First-principles data

Calculations on silver at the titanium position in 1T-TiS2 [P-3m1, trigonal] (1/9 substitution) with rVV10 yield a density of states within about 0.4 eV of the Fermi level of 0.341 states/eV per atom.
Calculations on phosphorus at the selenium position (4-fold site) in Fe3Se4 [R-3, rhombohedral] (1/16 substitution) with N12 (remark: doubtful: the average over energy may be far from the value at the Fermi level itself, and can even change the other way) yield a density of states within about 0.4 eV of the Fermi level of 0.738 states/eV per atom and a spin polarisation near the Fermi level of 1.58 %.
With GGA-PBEsol, we obtain for a neutral nickel antisite on the iron site in Fe4PtNi3 [P4/mmm, tetragonal] (32-atom supercell) a density of states within about 0.4 eV of the Fermi level of 0.848 states/eV per atom, a spin polarisation near the Fermi level of -31.00 %, a net spin moment of the cell of 49.87 μB and a largest spin moment on one atom of 2.744 μB.
Calculations on a neutral Ta-on-Nb antisite (site 2 of 2) in TaNb2MoS8 [Cm] (24-atom cell) with r2SCAN+D3(BJ) yield a density of states within about 0.4 eV of the Fermi level of 0.525 states/eV per atom.
Calculations on copper at the manganese position in TiMnAl2 [P4/mmm, tetragonal] (1/8 substitution) with HSE (remark: doubtful: the cells may be in different spin or electronic states, so their differences needn't come from the stated change) yield a density of states within about 0.4 eV of the Fermi level of 0.352 states/eV per atom, a spin polarisation near the Fermi level of -24.33 %, a net spin moment of the cell of 30.18 μB and a largest spin moment on one atom of 4.062 μB.
With GGA-PBEsol, we obtain for a neutral Sr-on-Sn antisite in Sr2Zn6Sn3 [P31m] (33-atom cell) a density of states within about 0.4 eV of the Fermi level of 0.291 states/eV per atom.
Calculations on Au3Cu5 [Cmmm] with PBEsol+D3(BJ) yield a density of states within about 0.4 eV of the Fermi level of 0.247 states/eV per atom.
With r2SCAN+D3(BJ), we obtain for a neutral vacant platinum site (next to 3 Se and 3 Te) in Pt3TeS2Se3 [P3m1, trigonal] (36-atom supercell) a density of states within about 0.4 eV of the Fermi level of 0.231 states/eV per atom.
With r²SCAN, we obtain for Na2Li2PtO4 [Cm] (remark: doubtful: a missing or small moment may come from starting with too little spin, or none) a density of states within about 0.4 eV of the Fermi level of 0.717 states/eV per atom.
With GGA-PBEsol, we obtain for Al substituting for Fe in L12 Ni3Fe [Pm-3m] (1 in 8) a density of states within about 0.4 eV of the Fermi level of 0.840 states/eV per atom, a spin polarisation near the Fermi level of -53.06 %, a net spin moment of the cell of 33.02 μB and a largest spin moment on one atom of 2.856 μB.
With HSE12, we obtain for the neutral silicon self-interstitial in Pt7ZnSi2 [I4/mmm, tetragonal] (30-atom supercell) a density of states within about 0.4 eV of the Fermi level of 0.246 states/eV per atom.
With HLE17, we obtain for a neutral Al-on-Ga antisite in Sr5Ga2Al3Sn [P-6m2] (33-atom cell) a density of states within about 0.4 eV of the Fermi level of 0.353 states/eV per atom.